r2SCAN+U+rVV10 run on CoTa₂F₁₂ (P1̄) finished: hole mass mh at 9 degrees from [11̄0] = 8.8 m_e
r²SCAN run on Y3AuGa3Ge2 (P-62m) finished: interband ε2 at 3 eV = 17, interband ε2 at 5 eV = 6.8
r²SCAN run on Nd6TcO12 (R-3) finished: cell volume per atom = 15.2 Å³/atom
r²SCAN run on Sc₃AgN (I4/mcm) finished: worst-axis resistivity scaling figure of merit ρ0 × λ = 21.9 ×10⁻¹⁶ Ω m²